Calculated properties

According to r²SCAN, the (112) surface of Nb5Si3 (I4/mcm) (ending in Nb over 4 Si and, on the other side, ending in Si over 2 Nb) has a mean surface energy γ of 2.40 J/m² and a mean tensile surface stress τ (in-plane average) of 2.4 N/m.